formula  space group  system  theory  remark  Y 3d E_B(defective) − E_B(pristine) in the initial-state picture for an atom 3.0 Å from the defect centre [eV]  ΔE_B(Y 3d) relative to the perfect crystal (initial state, mean of 2 atoms 4.0 Å from the defect centre) [eV]
cubic Y2O3  Ia-3  Zr on Y's site next to Zr on Y's site, charge 0, on the Y site with 6 O at 2.25 to 2.33 Å  DFT-r2SCAN  such values missed their lab check, which had only other elements  0.12  0.08